First-principles data

Formula & Space group & System & experiment & Theory & Theoretical band gap [eV] \\
\hline
V$_{2}$O$_{3}$(100) surface & #12 & 14.9 Å film & bulk V2O3 (phase not stated): band gap 0.66 eV (low-temperature insulating phase) & r²SCAN & 0.00 \\
PdSnS$_{4}$ & #10 & free-standing 2D crystal, 2 layers & - & HSE06+D3 & 1.67 \\
BaTaRhO6 & P312 & - & - & GGA-PBEsol & 0.00 \\
antiperovskite Cu$_{4}$N & #221 & - & - & LDA & 0.00 \\
ZnInSn(110) surface & #216 & 18.6 Å film & - & HISS & 0.00 \\
HgTl(110) surface & #221 & 13.3 Å film & - & HSE03+SOC & 0.00 \\
Ti$_{5}$MoZn$_{4}$(110) surface & #123 & 6.7 Å film & - & HISS & 0.00 \\
LaAu2Ag2 & I4/mmm & - & - & HISS & 0.00 \\
WP4 & C2/c & (001) surface, 10.9 Å film & - & HSE & 0.00 \\
Cu2GeSe3 & Cmc21 & (010) surface, 10.1 Å film & bulk Cu2GeSe3 (Imm2): band gap 0.78 eV (direct) & HISS & 1.66 \\
Hf$_{2}$Co$_{3}$Al & #194 & - & - & SG4 & 0.00 \\
LuBiO$_{2}$(11-20) surface & #166 & 6.8 Å film & - & GGA-PBEsol & 0.00 \\
Hf2ZnC & Cmcm & - & - & HSE & 0.00 \\
Sc$_{3}$ZrPd$_{2}$ & #123 & - & - & r²SCAN & 0.00 \\
SrPb2SnTe4 & P4/mmm & - & - & r²SCAN & 0.95 \\
LiPoO$_{2}$Br & #11 & - & - & HSE & 4.31 \\